Computed values

According to rev-vdW-DF2, the band of the antisymmetric Hf-O stretch of O bonded to two Hf (one mode per cell) at the reacting site before the step (O)2HfCl2* + H2O → (O)2HfCl(OH)* + HCl (earlier: HfCl4 binds at O-H and loses Cl as HCl, then the grafted group loses Cl as HCl to another O-H) on hydroxylated (1̄11) surface of monoclinic HfO₂ with 2.3 terminal OH/nm² and 2.3 bridging OH/nm² (cell area 1.3 nm²) (remark: such values missed their lab check in r2SCAN+rVV10) has a vibrational frequency in the harmonic approximation of 746 cm⁻¹.

According to HSE06 on r2SCAN geometries, a Zn atom (bonded to 4 O; 3.91 Å from the defect) at interstitial H (charge -1; as H on metal; nearest metals Zn at 1.6 Å, Zn at 1.7 Å, Zn at 2.4 Å, Zn at 2.4 Å and Zn at 3.0 Å) in amorphous Ga-Zn-O with Ga:Zn = 1:5 (remark: such values missed their lab check; a learned potential made the glass; usually not the lowest form at this charge) has a ⁶⁷Zn quadrupole coupling constant (C_Q) of 26.8 MHz.

According to optB88-vdW//rev-vdW-DF2, the reaction Ru(OH)* + H* → Ru* + H₂O* on Al/Ru-terminated RuAl(110) (remark: this method puts whole depositions too far uphill) has a ΔE_rxn (species adsorbed separately) of 0.94 eV.

At the r2SCAN + T-matrix and Boltzmann transport level, a Nb atom occupying an In lattice site in zincblende indium arsenide (q = +1, S = 1/2, n_def = 1 × 10²⁰ cm⁻³, no scattering by free electrons or holes) (remark: this method missed its lab check on dopants that give free carriers; the defect's scattering is probably a little low; leaves out scattering by the defect's spin or reorientation; the host's gap nearly or wholly closes in this functional; sensitive to a small gap between the defect's levels) shows an average phonon-defect relaxation rate 1/τ at 0.5 THz, force-constant change only of 0.14 ns⁻¹, an average phonon-defect relaxation rate 1/τ at 1 THz, force-constant change only of 5.6 ns⁻¹, an average phonon-defect relaxation rate 1/τ at 1.5 THz, force-constant change only of 42 ns⁻¹ and an average phonon-defect relaxation rate 1/τ at 2 THz, force-constant change only of 49 ns⁻¹.

At the HSE06-D3(BJ)//r2SCAN+rVV10 level, the ligand transfer F* + SiCl2(CH3)2 → Cl* + SiFCl(CH3)2, which hands Cl to a top Ga atom (originally bonded to 5 F) on amorphous GaF3 (1.39 nm² cell) (remark: not checked against measurements; one site of one small amorphous model) shows a pre-reaction adsorption energy, negative for a bound state of -0.56 eV, a ΔE_r from isolated reactants to desorbed products of -0.83 eV, a reaction energy from the separated reactants to the adsorbed products, before desorption of -1.18 eV and a product desorption energy of 0.36 eV.

At the HSE06 hybrid DFT level, a Re atom occupying a W lattice site in tungstenite (tungsten disulfide) (P6₃/mmc, no. 194) (remark: spin-orbit coupling matters here, and is left out; less sure for a partly filled d or f shell) shows a transition level ε(0/1-) measured down from the CBM of 0.19 eV.

At the r2SCAN on HSE06 geometries level, Be on Ga's site next to Mn on Ga's site in wurtzite GaN (P63mc) (charge -1, spin 2, about Cs symmetry, nucleus: Ga with 4 N at 1.94 to 1.97 Å, 3.1 Å from the atom with the most spin, mean of 2 alike) (remark: the isotropic part lacks core polarization; in a test radical the isotropic part was over 25% off the all-electron value) shows a gallium-69 contact hyperfine constant of 26.1 MHz and an axial hyperfine coupling constant b of ⁶⁹Ga (with A∥ = a + 2b) of 1.10 MHz.

At the LC-ωPBE-D3(BJ)/SMD//B3LYP-D4 level, the aqueous cleavage of the Al-N bond of Al(OH)F(H2O)-NHAl(OH)2(H2O) (a cluster model of AlN) by HF with H3O⁺ (3 further explicit waters, etchant at 1 mol/L, its parts already together, a path on which the metal first binds the new group) (remark: this method missed its lab check; the change with temperature is unreliable; the metal has fewer neighbors than in many solids, so may react far more easily than its film; the metal may hold too few waters; ωB97M-V's barriers on metals are below measured ones; forms with a further bridge, which can be much lower, were left out) shows a lg(k/s⁻¹) per bond from Eyring theory at 80 °C and c(preassociated etchant) = 1 mol/L of 4.4.

According to binary-encounter-Bethe (BEB) theory on G0W0 levels//ωB97X-D3(BJ), gaseous BiCl2 (name: bismuth dichloride) (remark: not checked against measurements) has an electron energy at which the ionization cross section peaks of 60 eV.

According to HISS, V_O defect in the interface region of a-La₂O₃ on a-SiO₂ (at a depth of 3.3 Å in amorphous SiO₂ from interface 1, 2-fold coordinated by Si, E_F = E_VBM of a-La₂O₃, relative to molecular O₂) (remark: one site in one model; not converged with the cell's size; not checked against measurements) has an E^f (q = -2) of 15.25 eV.

According to GGA-PBEsol, polar orthorhombic (Pca21) HfO₂ with Ca on 3.12% of the cation sites and Mo on 3.12% of the cation sites (cell and ions relaxed to zero stress, single Hf₃₀CaMoO₆₄ SQS cell) (remark: not checked against measurements) has an average ion-clamped dielectric constant ε_∞ of 5.28.

According to r2SCAN-D4//ωB97X-D3(BJ), the reactant complex of the gas-phase protolysis ZnCl2 + (CH3)3CNH2 → Zn((CH3)3CNH)Cl + HCl (singlet) (remark: not checked against measurements) has a H_rel (298 K, separated reactants as zero) of -114.5 kJ/mol.

According to HSE06 on r2SCAN+rVV10 geometries, polar orthorhombic (Pca21) HfO2 with Ca on 6.25% of the cation sites and compensating vacancies on 3.12% of the O sites ((001) film at -2% biaxial strain, one quasi-random Hf30Ca2O62 cell, uniform polarization reversal with the polar and spacer layers swapping roles) has a computed E_g (at the transition state) of 5.45 eV.

At the HSE06-D3//r2SCAN+rVV10 level, Hf(NMe2)4 adsorbed on amorphous Ta2O5 with 4.7 OH per nm² (coverage 0.79 per nm², reacted: HfC8H26N4 (with H2 from the surface, on O)) (remark: not checked against measurements; one small patch, and a learned potential made the glass; the surface is metastable, as it has a lower form; other products may be lower) shows a reactive adsorption energy relative to the gas-phase molecule (negative = exothermic) of -4.33 eV.

According to HSE06 on r2SCAN+rVV10 geometries, a bilayer of SnSSe (Se-Sn-S from the bottom) on GaSe in AbbA BaC stacking (sites lettered from the bottom, anions in capitals, strained to a common lattice) (remark: not checked against measurements) has a computed E_g of 1.34 eV.

According to a mean-field microkinetic model on r2SCAN+rVV10//rev-vdW-DF2 (worse than guessing on published processes), CoSi₂ thermal ALD on Co/Si-terminated CoSi₂(110) using sequential pulses of CoCl₂(TMEDA), SiCl₄ and H₂ (doses: 10 Pa for 2 s then 100 Pa for 10 s then 100 Pa for 10 s, with 5 s purges, tmeda: tetramethylethylenediamine) (remark: this model missed its lab check; growth from the precursor alone may be false; the model has no sink for the precursor's carbon, so any that stays limits growth; no growth of CoSi2; that may be false, as this functional puts deposition too far uphill; not yet steady) has a net Co growth per cycle at 100 °C of 0.019 atoms/nm² and a net Si growth per cycle at 100 °C of 0.019 atoms/nm².